## (010) ordered Hf₀.₅Ti₀.₅Si surface (space group Pmc2₁, no. 26), 5.1 Å thick film
DFT-PBE results
average DOS within approximately ±0.2 eV of the Fermi level: 1.112 states/eV per atom

## Al2AsSb (space group Cm)
DFT-PBEsol results
incompressibility: 61 GPa

## GeS, neutral vacancy on the Ge sublattice in a sheet, supercell size: 32 atoms
DFT-PBE results
electron affinity (EA): 4.88 eV

## AlCu, thin film exposing the (112̄0) face, approximately 8 Å thick, {110} in cubic notation
DFT-PBE results
workfunction: 4.45 eV

## (110) NiAl₄ surface (space group I4/m, no. 87), 17.3 Å thick film
DFT-PBEsol results
average DOS within approximately ±0.2 eV of the Fermi level: 0.479 states/eV per atom

## InGaSSe (space group P3m1), sheet, 2 layers
PBE+D3 results
remark: doubtful
ionisation energy: 6.15 eV

## Nb₂CrMnP₂ (space group Pmn2₁, no. 31)
MACE-MPA-0 (machine-learned potential) results
ΔE_f: -0.81 eV/atom

## CoNiSi4 (space group P4/mmm), (101) surface, 9.2 Å film
SevenNet-0 (machine-learned potential) results
specific surface energy: 0.89 J/m2

## InGaSeTe (space group P3m1)
PBE+D3(BJ) results
lattice parameter a: 4.056 angstrom
cell parameter along the c axis: 16.68 angstrom

## (110) TiMoSi₄ surface (space group F222, no. 22), 6.1 Å thick film
DFT-PBEsol results
workfunction: 4.13 eV

## BiSbSeTe₂ (space group P2/m, no. 10), 2D form, 2L
optB88-vdW results
cleavage energy: 0.36 J/m2

## Pt₈In₂As (space group P4/mmm, no. 123), substitutional Pb on the In site, 1 of 8 replaced
DFT-PBEsol results
ΔE_sub: 1.19 eV